We ran r2SCAN molecular dynamics on one impact of a neutral 75 eV Ar atom on fluorinated monoclinic HfO2(-111), with 18.3 F per nm² (incident along the normal, on a line that passes 1.14 Å from F 1.0 Å above the top and 1.30 Å from Hf 0.5 Å below the top, slab at 0 K, at the moment of the greatest force on the projectile) (remark: one trajectory, not a mean) and found that its F_net on the projectile is 39.6 eV/Å, its distance between the projectile and the nearest Hf atom is 1.73 angstrom, its projectile position along the inward surface normal, with the highest host atom as zero is -0.31 angstrom and its kinetic energy (KE) of the impinging particle is 38.13 eV.